## T-phase (P42/nmc) HfO2 (100) film with 8 layers of metal ions and vacuum on both sides, Miller indices refer to a 3.6 × 3.6 × 5.2 Å cell, 1 O per 37 Å² cell on each surface replaced by 2 Cl each
r2SCAN+rVV10 results
remark: not checked against measurements; it may have no barrier to the lower form; only metastable
surface stress along the cell's 5.16 Å edge (positive if tensile): 0.28 N/m
surface stress perpendicular to the cell's 5.16 Å edge (positive if tensile): 2.51 N/m
magnitude of the shear surface stress along the cell's 5.16 Å edge: 0.36 N/m